- Rh$_{2}$Cd$_{3}$AuZn$_{6}$ (No. 107): PBEsol enthalpy of formation -0.15 eV/atom
- CrZrCN (No. 160): PBEsol (remark: not the ground state) mean atomic volume 10.4 Å³ per atom